| compound | space group | case | functional | remark | substitution energy [eV] |
|---|---|---|---|---|---|
| In2Ga3PAs4 | Cm | Al substituting for In (next to 3 As and 1 P), 1 in 6 | WC | doubtful: it includes the strain energy of another functional's geometry | -0.6 |
| triclinic Pt5Se7Te3 | P1 | Br_Te center (site 3 of 3), on 1 of 6 sublattice sites | rev-vdW-DF2 | doubtful: it includes the strain energy of another functional's geometry | 0.2 |
| LaTa2N4 | Cmcm | Hf substituting for La, 1 in 6 | MACE-MPA-0 (machine-learned potential) | - | 0.6 |
| IrPtSi | F-43m | Bi substituting for Si, 1 in 8 | HSE06 | - | 4.4 |
| ε-Co3N | - | Ge_Co center, on 1 of 18 sublattice sites | PET-OMat-S (machine-learned potential) | - | 0.7 |
| tetragonal Cu2AgSbTe4 | I-42m | I_Te center, on 1 of 20 sublattice sites | GAM | - | -0.4 |
| monoclinic BiHg4S2Cl5 | P21 | Pb_Hg center (site 2 of 4), on 1 of 8 sublattice sites | HSE06 | doubtful: it includes the strain energy of another functional's geometry | -0.6 |
| tetragonal Ag3MnSe4 | I-42m | Mo_Mn center, on 1 of 4 sublattice sites | r2SCAN+rVV10 | doubtful: it includes the strain energy of another functional's geometry | -0.2 |